According to r2SCAN+D3(BJ), a sheet of In6Se5S [Cm] (1 layer) has a calculated band gap of 2.07 eV.